First-principles data

| Crystal | System | Functional | Remark | Result |
|---|---|---|---|---|
| clean amorphous InGaZnO₄ surface | surface Ga atom (bonded to 4 O, and to C of the adsorbate; 0.9 Å below the adsorbate-free surface's top heavy atom) beside intact adsorbed MgCp2, areal coverage of 0.86 per square nanometer | PBEsol ΔSCF on r²SCAN+rVV10 geometries | its lab check passed, but had no case like this; one small patch, and a learned potential made the glass; partly dissociated, with a bond stretched by over 18%; at best metastable, as a reacted form is lower | Ga 2p3/2 core-level shift with respect to the substrate line -0.14 eV |
| amorphous SiO₂ bearing 4.1 OH groups per square nanometer | Ga atom (bonded to 3 O of the surface) of the adsorbed product of the step O-H* + (O)2GaEt* → (O)3Ga* + C2H6 (earlier: GaEt3 binds at O-H and loses Et as C2H6, then the grafted group loses Et as C2H6 to another O-H), areal coverage of 0.69 per square nanometer | r²SCAN ΔSCF on r²SCAN+rVV10 geometries | not checked against measurements; one small patch, and a learned potential made the glass; the surface is metastable, as it has a lower form; the product may have lower forms | core-level Ga 2p3/2 binding-energy shift (relative to Ga bonded to 3 C in gaseous GaEt3) 2.50 eV; initial-state part of the Ga 2p3/2 shift (relative to Ga bonded to 3 C in gaseous GaEt3) 2.22 eV; final-state (screening) part of the Ga 2p3/2 shift (relative to Ga bonded to 3 C in gaseous GaEt3) 0.28 eV |